First-principles data

a collision-limit estimate on PBE0-D3(BJ) gives the gas-phase reaction ZrMe(OMe)3 → Zr(OMe)3 + Me (remark: not checked against measurements) a log10(k∞,max/s⁻¹) at 200 °C of -13.2, a log10(k∞,max/s⁻¹) at 300 °C of -7.6 and a log10(k∞,max/s⁻¹) at 400 °C of -3.7.